First-principles data

RS-DDH gives C4H3N3 [Pc] (P = 6 GPa) a calculated smallest direct gap of 6.566 eV. DFT-HSE06 predicts that Li4UO5 [I4/m] (+2.25% biaxial (001) strain at constant perpendicular cell length) (remark: without LO-TO splitting) has a highest zone-center phonon frequency of 749 cm⁻¹. rVV10 predicts that VBSe [R-3m] (fixed NbBSe cell) has a density of states within about 0.2 eV of the Fermi level of 0.365 states/eV per atom. PET-OMAD-S (machine-learned potential) gives LaTa2Sn2 [I4/mmm] (remark: without LO-TO splitting) a highest zone-center phonon frequency of 197 cm⁻¹. MACE-MPA-0 (machine-learned potential) predicts that GdAgOTe [P4/nmm] has an elastic constant C44 of 22.91 GPa, a Poisson's ratio (Hill average) of 0.300, a longitudinal speed of sound in a polycrystal of 3.500 km/s, a transverse speed of sound in a polycrystal of 1.870 km/s and an elastic Debye temperature of 224.9 K. MACE-MPA-0 (machine-learned potential) gives Sc3Ti3Rh4In6 [Amm2] a lowest optical phonon at the zone centre (negative if imaginary) of 63.26 cm⁻¹. MACE-MPA-0 (machine-learned potential) predicts that CaMgAuSi2 [I-4m2] (fixed SrMgAuSi2 cell) has an elastic constant C44 of 28.59 GPa, a Poisson's ratio (Hill average) of 0.266, a longitudinal speed of sound in a polycrystal of 4.232 km/s, a transverse speed of sound in a polycrystal of 2.389 km/s and an elastic Debye temperature of 287.8 K. SevenNet-l3i5 (machine-learned potential) gives Mo4Cr3WMn4In4 [P-43m] a lowest optical phonon at the zone centre (negative if imaginary) of -61.34 cm⁻¹. DFT (LDA) gives MoCo2Al [Fm-3m] (spins up-up-down-down) (remark: doubtful) an energy relative to the parallel start of 22.86 meV per Co atom. DFT-r2SCAN gives Fe3Ni [Cmmm] a net magnetic moment of 2.2 μB per atom. optB88-vdW gives ordered Hf2.5Zr0.5S [C2] a density of states within about 0.2 eV of the Fermi level of 0.664 states/eV per atom. DFT (LDA) gives CBrAs [R3m] (-1.5% biaxial (0001) strain at constant perpendicular cell length) (remark: doubtful) a mean electron effective mass of 0.75 electron masses.